TASK predicts that Se substituting for As in K2SiAs2 (space group Ibam) (1 in 12) has a cell spin magnetic moment of 1.005 μB and a maximum site-projected spin moment of 0.249 μB.
DFT (r2SCAN) gives Nb incorporated on the vanadium sublattice (next to 8 Pd and 4 V) in orthorhombic V3Pd5 (space group No. 65) (on 1 of 12 sublattice sites) a N(E) within ~0.4 eV of E_F of 1.030 states/eV per atom.
hybrid DFT (HSE06) gives Mo incorporated on the Si sublattice in stannite Cu2HgSiTe4 (on 1 of 5 sublattice sites) (remark: doubtful) a calculated largest energy gap near the Fermi level of 0.950 eV and a calculated HOMO-LUMO gap of 0.950 eV.
DFT (r2SCAN) gives orthorhombic Hg3SSeTe (space group No. 44) a unit-cell parameter a of 4.409 angstrom, a lattice constant b of 4.409 angstrom and a length of lattice vector c of 18.66 angstrom.
r2SCAN+D3(BJ) predicts that a sheet of Hf2TiSe6 (space group P-31m) (4 layers) has a valence band maximum below the vacuum level of 5.69 eV.
DFT (r2SCAN) predicts that a neutral Cr-on-Al antisite (12-fold site) in Ta3CrAl2C2 (space group P3m1) (32-atom cell) has an average displacement of first-nearest-neighbor atoms away from the defect site of -0.005 angstrom and a largest displacement of a host atom of 0.071 angstrom.
DFT (r2SCAN) predicts that Rh substituting for Co in CoCuF6 (space group R-3) (1 in 4) (remark: doubtful: the reference from which the result counts may be unsound) has a substitutional energy of 1.09 eV.
TM predicts that trigonal CrFe3Sb4 (10-10) (space group No. 164) (slab thickness = 10.2 Å) (remark: doubtful: it includes the strain energy of another functional's geometry) has a surface energy γ of 1.43 J/m^2.